aluminum metaborate (AlB3O6) (C2/c, no. 15) by DFT-HSE06 -> calculated E_gap 8.8 eV
CuAuTa2Se5 (P21/m, no. 11) by r²SCAN+rVV10 -> atomic volume 21 Å³/atom
AuSbO (P21/c, no. 14) by r²SCAN+rVV10 -> net spin moment 0.0 μB per atom
MnRuIrBe (P4mm), (110) surface by DFT-r2SCAN -> work function 4.8 eV
Ca2CrH6 (Fm-3m), (110) surface by DFT-r2SCAN -> E_surf 0.7 J m-2
ZrSe4 (C2/c, no. 15) by r²SCAN+rVV10 -> theoretical density 4.99 g/cm³, E_hull (compound itself excluded from the hull) 87 meV/atom, cohesive energy per atom 4.27 eV per atom
Fe6Al2C (Fm-3m, no. 225) by DFT-r2SCAN -> maximum magnetic moment on an individual atom 2.39 μ_B, magnetization 0.00 T, magnitude of the spin polarization at the Fermi level 0.00 %, energetic preference for ferromagnetism over the lowest-lying alternative ordering -5 meV per magnetic atom
LaCuAl (P-62m) by derived from VASP (BEEF-vdW) and from the RPA on formation and cohesion (on r²SCAN's orbitals) -> discrepancy in energy of formation between the random-phase approximation and the exchange-correlation functional 0.01 eV per atom
Nb3CrMn2Ge3 (Amm2, no. 38) by DFT (LDA) -> maximum magnetic moment on an individual atom 1.25 μ_B, magnetization 0.00 T, magnitude of the spin polarization at the Fermi level 0.00 %
BaZr4Si2 (Pbcm, no. 57) by DFT-r2SCAN -> formation energy -0.6 eV per atom
Ga2Ge3N4 (P1, no. 1) by DFT-r2SCAN -> atomic volume 14 Å³/atom
Be5CN2 (R-3m, no. 166) by DFT-r2SCAN -> net spin moment 0.0 μB per atom
Sc2SnO5 (Cmc21) by r²SCAN+rVV10 -> formation energy -3.1 eV per atom
Be4BO4N (Cmc21), (150) surface by DFT-r2SCAN -> E_surf 1.6 J m-2
Ge2MoO6 (I41md, no. 109) by r²SCAN+U -> maximum altermagnetic spin splitting 0.16 eV, average altermagnetic (AM) splitting of opposite-spin bands 0.030 eV, E(lowest non-altermagnetic order) − E(lowest altermagnetic order) 1.7 meV per magnetic atom
CrNiSi2 (R3) by DFT-r2SCAN -> theoretical density 5.96 g/cm³, E_hull (compound itself excluded from the hull) 75 meV/atom, cohesive energy per atom 4.67 eV per atom, N(EF) 0.26 per eV per atom
Ni2Cr2Se5 (C2/m, no. 12) by r²SCAN+rVV10 (remark: the magnetic order is undecided) -> net spin moment 0.2 μB per atom
V2OCl4 (P21/m, no. 11) by r²SCAN+U+rVV10 -> formation energy -1.7 eV per atom
KTiCd5 (P-1, no. 2) by DFT-r2SCAN -> theoretical density 5.79 g/cm³, E_hull (compound itself excluded from the hull) 73 meV/atom, cohesive energy per atom 1.59 eV per atom, N(EF) 0.48 per eV per atom
CdMoTe2 (R-3m, no. 166) by r²SCAN+rVV10 -> net spin moment 0.0 μB per atom
TiMoCo2Ge2(112) slab (P-42c, no. 112), non-spin-polarized by r²SCAN+rVV10 (remark: may be polar) -> E_surf 2.6 J m-2
La3MoO6 (R-3) by r²SCAN+U (remark: the magnetic order is undecided) -> maximum magnetic moment on an individual atom 1.86 μ_B, magnetization 0.00 T, energetic preference for ferromagnetism over the lowest-lying alternative ordering -1 meV per magnetic atom
BaHgICl (P4/nmm, no. 129) by DFT-HSE06 -> calculated E_gap 0.8 eV
antiperovskite MgCo3C (Pm-3m, no. 221) by DFT-PBEsol -> theoretical density 6.83 g/cm³, E_hull (compound itself excluded from the hull) -106 meV/atom, N(EF) 0.54 per eV per atom
Sc4NiZn(110) slab (F-43m, no. 216), non-spin-polarized by DFT-r2SCAN -> E_surf 1.5 J m-2
Ta2V6Fe4Ru12ZnGe7 (F-43m, no. 216) by DFT-r2SCAN -> net spin moment 0.0 μB per atom
Th3OsIrGa2 (Imm2, no. 44) by DFT-r2SCAN -> K0 118 GPa
Pb2HfO4 (Pbam, no. 55), light: 405, lifetime: 1, gap: HSE06, bands: semilocal by a photovoltaic cell's simulation (drift-diffusion, with HSE06's gap and AMSET on r²SCAN's bands) -> ηPV (405 nm laser illumination) 1.1 %, Voc under 405 nm laser irradiation 2.15 V, Isc per watt of incident laser power at 405 nm 10 mA/W, J–V curve fill factor at a laser wavelength of 405 nm 49 %
cobalt dibromide (CoBr2) (Pnnm, no. 58), (010) slab by r²SCAN+rVV10 -> E_surf 0.6 J m-2
InC (Immm, no. 71) by r²SCAN+rVV10 -> atomic volume 19 Å³/atom
Nb2VCrAs4 (P2/m) by DFT-r2SCAN (remark: the magnetic order is undecided) -> maximum magnetic moment on an individual atom 2.94 μ_B, magnetization 0.09 T, magnitude of the spin polarization at the Fermi level 0.00 %, energetic preference for ferromagnetism over the lowest-lying alternative ordering -50 meV per magnetic atom
Ca2CuIn (I4/mcm, no. 140) by DFT-r2SCAN -> net spin moment 0.0 μB per atom